DFT results

We ran DFT (PBEsol) on Al₂BiSe (R3̄m, no. 166) and found that its bulk modulus is 63 GPa.
When Ga3AlN2P2 (P3m1) is calculated with PET-OMat-S (machine-learned potential), the bulk modulus is 98 GPa.
When Ca₂Zn₃SSe₄ (R3m, no. 160) is calculated with SevenNet-0 (machine-learned potential), the bulk modulus is 45 GPa.
We ran PET-OMAD-S (machine-learned potential) on Sc₃Ag₂Ir (P3̄m1, no. 164) and found that its bulk modulus is 113 GPa.
When CuSc2ZrO (P4/mmm) is calculated with MACE-MPA-0 (machine-learned potential), the bulk modulus is 109 GPa.
We ran r2SCAN meta-GGA on CrCu₄In (F4̄3m, no. 216) and found that its bulk modulus is 127 GPa.
We ran SevenNet-l3i5 (machine-learned potential) on HfV₂C₂ (Immm, no. 71) and found that its bulk modulus is 217 GPa.
We ran PET-OMat-S (machine-learned potential) on CaIrCoSi₂ (I4̄m2, no. 119) and found that its bulk modulus is 127 GPa.
When SrSnS₂ (Pmc2₁, no. 26) is calculated with rVV10, the bulk modulus is 43 GPa.
We ran DFT (PBEsol) on KSrPdAg (Amm2, no. 38) and found that its bulk modulus is 24 GPa.
We ran HISS on Fr₂CuAgS₄ (Amm2, no. 38) and found that its bulk modulus is 17 GPa.
When TiCu2 (P6/mmm) is calculated with DFT (PBEsol), the bulk modulus is 154 GPa.
When TiCuAl₄ (P4/mmm, no. 123) is calculated with MACE-MPA-0 (machine-learned potential), the bulk modulus is 90 GPa.
When Sr₂AgAs (Fm3̄m, no. 225) is calculated with DFT (PBEsol), the bulk modulus is 42 GPa.
We ran DFT (PBEsol) on Mg3Hg2Se5 (I-4m2) and found that its bulk modulus is 49 GPa.
We ran DFT (PBEsol) on CaMgLaAg (F-43m) and found that its bulk modulus is 41 GPa.
We ran PET-OMat-S (machine-learned potential) on aluminium monoxycarbide (P4̄m2, no. 115) and found that its bulk modulus is 150 GPa.
We ran HSE06 hybrid DFT on TiHg2Cu3 (P-3m1) and found that its bulk modulus is 115 GPa.
We ran DFT (PBEsol) on Cd₃SSeTe (P3m1, no. 156) and found that its bulk modulus is 69 GPa.
When Ti₃MoW₂Ge₂Si (Amm2, no. 38) is calculated with MACE-MPA-0 (machine-learned potential), the bulk modulus is 197 GPa.
We ran MACE-MPA-0 (machine-learned potential) on MoWIrNi (Fmmm, no. 69) and found that its bulk modulus is 293 GPa.
When V3Rh2Pt (P4/mmm) is calculated with DFT (PBEsol), the bulk modulus is 262 GPa.
We ran PET-OMat-S (machine-learned potential) on Ag2LaZn3 (P6/mmm) and found that its bulk modulus is 73 GPa.
We ran DFT-LDA on TaWCr₂ (Fm3̄m, no. 225) and found that its bulk modulus is 285 GPa.
When Ta₂NbCN₂ (Cm, no. 8) is calculated with DFT (PBEsol), the bulk modulus is 334 GPa.
We ran rVV10 on Pb₃Cl₃IBr₂ (R3, no. 146) and found that its bulk modulus is 18 GPa.
We ran PET-MAD-S 1.6 (machine-learned potential) on RbKTl₂BrCl₃ (Pm, no. 6) and found that its bulk modulus is 18 GPa.
When Mg4SnGe3N8 (P1) is calculated with DFT (PBEsol), the bulk modulus is 146 GPa.
We ran DFT (PBEsol) on MgNb₂B₆ (P6/mmm, no. 191) and found that its bulk modulus is 254 GPa.
We ran DFT (PBEsol) on CoNiCu (P3m1) and found that its bulk modulus is 209 GPa.
When Ba₂ZrS₂Te₂ (I4/mmm, no. 139) is calculated with DFT (PBEsol), the bulk modulus is 50 GPa.
We ran MACE-MPA-0 (machine-learned potential) on ZrWTiN2 (Cc) and found that its bulk modulus is 225 GPa.